AlMe2Cl adsorbed on bare β-Si3N4(10-10), coverage 0.76 per nm², reacted: split into AlCH3 (on N), CH3 (on Si) and Cl (on Si), 1 Al-C and 1 Al-Cl bonds opened / r2SCAN+rVV10 (remark: not checked against measurements) / reactive adsorption energy (against half a free [AlMe2Cl]2 molecule) -6.73 eV